First-principles data

Q: What does SevenNet-l3i5 (machine-learned potential) give for tetragonal CuSrO2 (space group No. 123) (in the unit cell of SrAgO2)?
A: The K_0 is 51 GPa.

Q: What does r2SCAN give for rhombohedral Lu2GeSe (space group No. 166)?
A: The K_0 is 72 GPa.

Task: estimate the PBEsol result for hexagonal Bi2CN2O2 (space group No. 194).
Answer: K_0 106 GPa

Task: estimate the MACE-MPA-0 (machine-learned potential) result for rhombohedral InLiKAs (space group No. 160).
Answer: K_0 21 GPa

Q: What does MACE-MPA-0+D3(BJ) (machine-learned potential) give for Pb2Y2ZnW2O12 (space group R-3)?
A: The K_0 is 126 GPa.

Task: estimate the r2SCAN result for Ba2Ag4InSi3 (space group P-4m2).
Answer: K_0 64 GPa

Task: estimate the r2SCAN result for VCoSi (space group R-3m).
Answer: K_0 194 GPa

Task: estimate the SevenNet-l3i5 (machine-learned potential) result for tetragonal PdIrNi4Ge2 (space group No. 115).
Answer: K_0 178 GPa

Task: estimate the EAM (force field) result for trigonal Al3CuNi2 (space group No. 156) (remark: doubtful: it relaxed to a cell whose proportions differ from the given one's by over 8%).
Answer: K_0 76 GPa

Q: What does PET-OMat-S (machine-learned potential) give for orthorhombic AlIn7Sb8 (space group No. 38)?
A: The K_0 is 42 GPa.

Task: estimate the PBEsol result for Ti6Ga2S (space group Fm-3m).
Answer: K_0 125 GPa

Q: What does vdW-DF-cx give for monoclinic TeAsBr (space group No. 11)?
A: The K_0 is 30 GPa.

Q: What does PET-OMat-S (machine-learned potential) give for orthorhombic Al5NiAgBa (space group No. 44)?
A: The K_0 is 65 GPa.

Task: estimate the PBEsol result for tetragonal GdSb2O4Cl (space group No. 123).
Answer: K_0 85 GPa

Task: estimate the PBEsol result for tetragonal V4W4Ta (space group No. 139).
Answer: K_0 252 GPa

Q: What does r2SCAN give for tetragonal CuIr3Ti2Si4 (space group No. 115)?
A: The K_0 is 187 GPa.

Q: What does PBEsol give for trigonal Sn4Au3Co (space group No. 164)?
A: The K_0 is 104 GPa.

Task: estimate the PET-OMAD-S (machine-learned potential) result for tetragonal AgZn8 (space group No. 139).
Answer: K_0 106 GPa

Task: estimate the PET-OMat-S (machine-learned potential) result for rhombohedral Ga3IrNb2 (space group No. 166).
Answer: K_0 162 GPa

Task: estimate the MACE-MPA-0 (machine-learned potential) result for EuAu3Ga (space group I4mm) (remark: doubtful: it relaxed to a cell whose proportions differ from the given one's by over 8%).
Answer: K_0 67 GPa

Q: What does HSE06 give for Ti5WRe4 (space group P4/mmm) (at 4 GPa)?
A: The K_0 is 250 GPa.

Task: estimate the SevenNet-l3i5 (machine-learned potential) result for CdInSbSe (space group R3m).
Answer: K_0 41 GPa

Task: estimate the MACE-MPA-0 (machine-learned potential) result for trigonal Mn4WHf (space group No. 164).
Answer: K_0 202 GPa

Q: What does MACE-MPA-0 (machine-learned potential) give for cubic AlNiPdHf (space group No. 216)?
A: The K_0 is 149 GPa.

Task: estimate the r2SCAN+D3(BJ) result for trigonal Hf3S5Te (space group No. 157).
Answer: K_0 33 GPa

Q: What does PBEsol give for trigonal ZnEu2H6 (space group No. 164)?
A: The K_0 is 64 GPa.

Q: What does PET-OMAD-S (machine-learned potential) give for tetragonal W4Zr5 (space group No. 139)?
A: The K_0 is 128 GPa.

Task: estimate the PET-OMat-S (machine-learned potential) result for trigonal Al4NP2Sb (space group No. 156).
Answer: K_0 78 GPa

Task: estimate the rVV10 result for triclinic Sn6H16O4P2 (space group No. 2).
Answer: K_0 12 GPa

Task: estimate the MACE-MPA-0 (machine-learned potential) result for tetragonal AgPdSr2 (space group No. 123).
Answer: K_0 30 GPa

Task: estimate the r2SCAN result for HgBi2 (space group P-3m1) (remark: doubtful: it relaxed to a cell whose proportions differ from the given one's by over 8%).
Answer: K_0 19 GPa

Q: What does SevenNet-0 (machine-learned potential) give for tetragonal K3CsS2 (space group No. 115)?
A: The K_0 is 16 GPa.